DFT (r2SCAN) run on Zn2AsO5H (P-1) finished: rms displacement along one axis at 0 K (Zn) = 0.045 Å, rms displacement along one axis at 0 K (H) = 0.133 Å, rms displacement along one axis at 0 K (As) = 0.036 Å, rms displacement along one axis at 0 K (O) = 0.059 Å
DFT (r2SCAN) run on YOS (Cmce) finished: rms displacement along one axis at 0 K (Y) = 0.036 Å, rms displacement along one axis at 0 K (O) = 0.054 Å, rms displacement along one axis at 0 K (S) = 0.053 Å
r²SCAN+rVV10 run on Ba6N3HCl2 (P-3m1) finished: rms displacement along one axis at 0 K (Ba) = 0.041 Å, rms displacement along one axis at 0 K (N) = 0.079 Å, rms displacement along one axis at 0 K (H) = 0.172 Å, rms displacement along one axis at 0 K (Cl) = 0.063 Å
r²SCAN+U run on UNa2F6 (P-3) finished: rms displacement along one axis at 0 K (Na) = 0.073 Å, rms displacement along one axis at 0 K (U) = 0.028 Å, rms displacement along one axis at 0 K (F) = 0.064 Å
DFT (r2SCAN) run on LiTaF6 (R-3) finished: rms displacement along one axis at 0 K (Li) = 0.090 Å, rms displacement along one axis at 0 K (Ta) = 0.035 Å, rms displacement along one axis at 0 K (F) = 0.070 Å
r²SCAN+rVV10 run on Cu(HSeO3)2·2H2O (P21/c) finished: rms displacement along one axis at 0 K (Cu) = 0.046 Å, rms displacement along one axis at 0 K (H) = 0.139 Å, rms displacement along one axis at 0 K (Se) = 0.041 Å, rms displacement along one axis at 0 K (O) = 0.068 Å
DFT (r2SCAN) run on Mg3TeO6 (R3) finished: rms displacement along one axis at 0 K (Mg) = 0.049 Å, rms displacement along one axis at 0 K (Te) = 0.027 Å, rms displacement along one axis at 0 K (O) = 0.052 Å
DFT (r2SCAN) run on ZnCdMg14O16 (P4/mmm) finished: rms displacement along one axis at 0 K (Mg) = 0.048 Å, rms displacement along one axis at 0 K (Cd) = 0.032 Å, rms displacement along one axis at 0 K (Zn) = 0.040 Å, rms displacement along one axis at 0 K (O) = 0.052 Å
DFT (r2SCAN) run on Bi2LaLi3 (P-3m1) finished: rms displacement along one axis at 0 K (Li) = 0.100 Å, rms displacement along one axis at 0 K (La) = 0.038 Å, rms displacement along one axis at 0 K (Bi) = 0.036 Å
r²SCAN+U run on Ca2AlCrO5 (Ima2) finished: rms displacement along one axis at 0 K (Ca) = 0.047 Å, rms displacement along one axis at 0 K (Al) = 0.042 Å, rms displacement along one axis at 0 K (Cr) = 0.036 Å, rms displacement along one axis at 0 K (O) = 0.056 Å
r²SCAN+rVV10 run on BiAuCa2 (Fm-3m) finished: rms displacement along one axis at 0 K (Ca) = 0.056 Å, rms displacement along one axis at 0 K (Au) = 0.053 Å, rms displacement along one axis at 0 K (Bi) = 0.037 Å
DFT (r2SCAN) run on Mo2CuSbO8 (C2/c) finished: rms displacement along one axis at 0 K (Cu) = 0.049 Å, rms displacement along one axis at 0 K (Mo) = 0.033 Å, rms displacement along one axis at 0 K (Sb) = 0.035 Å, rms displacement along one axis at 0 K (O) = 0.058 Å